RPBE//rev-vdW-DF2 run on decomposition of surface-bound Rh(CH₂CHCH₂)₃ to surface-bound Rh(CH₂CHCH₂)₂(CH₂CHCH) and H on Rh(111) with 3.8 coadsorbed NH per nm², 1.57 nm² of surface per periodic cell (remark: the reactant is unbound in this method, so this means little) finished: activation barrier from the adsorbed reactant = 0.45 eV
r²SCAN+rVV10//rev-vdW-DF2 run on decomposition of surface-bound MoF₅ to surface-bound MoF₄ and F on Mo(110) with 3.6 coadsorbed C₂H₅ per nm², 1.12 nm² of surface per periodic cell (remark: the same calculation in rev-vdW-DF2 missed its lab check on clean surfaces' barriers; it may split as it lands) finished: activation barrier from the adsorbed reactant = 0.36 eV
RPBE//rev-vdW-DF2 run on HCOOH* → CHOH* + O* on Cp-precovered Ru(101̄5) (1.8 Cp/nm²), 1.69 nm² of surface per periodic cell finished: activation barrier from the adsorbed reactant = 0.92 eV, reverse activation barrier from the separately adsorbed products = 1.68 eV
rev-vdW-DF2 run on the reaction Co(iPr-amd)2* → Co(iPr-amd)* + iPr-amd* on Si-terminated CoSi2(111) precovered with 4.0 CH3 per nm², 1.49 nm² cell, iPr-amd: N,N'-diisopropylacetamidinate (remark: this method missed its lab check on clean surfaces' barriers; the surface itself rearranges; the program warned about an electronic state; a lower path may have been missed; DFT didn't follow the whole path) finished: activation barrier from the adsorbed reactant = 1.68 eV, energy of the transition state relative to the gas-phase reactant = 0.37 eV
RPBE//rev-vdW-DF2 run on dissociation of adsorbed CH₃CO into adsorbed CH₃C and O on Ir(100) finished: activation barrier from the adsorbed reactant = 0.56 eV
r²SCAN+rVV10//rev-vdW-DF2 run on SiH₃CH₃* → SiH₂CH₃* + H* on CsCl-type RuSi(110), Ru/Si termination, 6.2 CO per nm² precoverage, 0.97 nm² of surface per periodic cell (remark: the same calculation in rev-vdW-DF2 missed its lab check on clean surfaces' barriers; it may split as it lands) finished: activation barrier from the adsorbed reactant = 0.70 eV
rev-vdW-DF2 run on the reaction CH3I* → CH3* + I* on Mo/Si-terminated tetragonal MoSi2(110) (remark: this method missed its lab check) finished: activation barrier from the adsorbed reactant = 0.66 eV, energy of the transition state relative to the gas-phase reactant = -0.39 eV
r²SCAN+rVV10//rev-vdW-DF2 run on reaction Cu(P(CH3)3)(acac)* → Cu(acac)* + P(CH3)3* on Al-terminated θ-CuAl2(001) precovered with 5.5 CH3 per nm², 1.83 nm² cell, acac: acetylacetonate (remark: the same calculation in rev-vdW-DF2 missed its lab check on clean surfaces' barriers; the surface itself rearranges; the layer rearranges into a higher form than its reference, and a lower one may exist; it may split as it lands; the saddle has no imaginary mode on a rigid slab; further bonds break past the saddle) finished: activation barrier from the adsorbed reactant = 1.43 eV
r²SCAN+rVV10//rev-vdW-DF2 run on reaction Cu(CH3CH(CH2)CH3)* → Cu(CH3C(CH2)CH3)* + H* on Al/Cu-terminated η2-CuAl(001) (axes b < c < a) (remark: the same calculation in rev-vdW-DF2 missed its lab check; the barrier may be too low, as DFT didn't follow the whole path) finished: activation barrier from the adsorbed reactant = 0.75 eV
RPBE//rev-vdW-DF2 run on Si₂Cl₆* → SiCl₂SiCl₃* + Cl* on Co/Si-terminated CoSi(100) with 1.9 (EtCp) per nm² already adsorbed, 1.56 nm² of surface per periodic cell (remark: the reactant is unbound in this method, so this means little) finished: activation barrier from the adsorbed reactant = 0.06 eV
RPBE//rev-vdW-DF2 run on Al(CH₃CH(CH₂)CH₃)2(acac)* → Al(CH₃CH(CH₂)CH₃)2* + acac* on the Al/Ru-terminated RuAl(110) surface, acac: acetylacetonate (remark: the barrier may be too low, as DFT didn't follow the whole path; DFT didn't follow the whole path; the reactant is unbound in this method, so this means little) finished: activation barrier from the adsorbed reactant = 0.92 eV